orthorhombic Co2InY2 (space group #65), (010) facet, outermost layer half a layer of In, subsurface Y
functional: DFT (r2SCAN)
tensile surface stress averaged over directions: 0.6 N/m